Computed values

α-cristobalite SiO₂(101) surface with 4.9 single silanol groups per nm², band of the antisymmetric C-H stretch of CH2 bonded to C and Mo (one mode per cell) at the reacting site after the step O-MoCl4* + BEt3 → O-MoEtCl3* + BEt2Cl (earlier: MoCl5 binds at O-H and loses Cl as HCl), 1.6 nm² supercell by r2SCAN+rVV10 (remark: such values missed their lab check in r2SCAN+rVV10; the product may have lower forms) -> ω_harm 3158 1/cm, Morse estimate of the anharmonic vibrational wave number 3030 1/cm, harmonic wavenumber ν̃ of the deuterated analogue (D instead of H) 2346 1/cm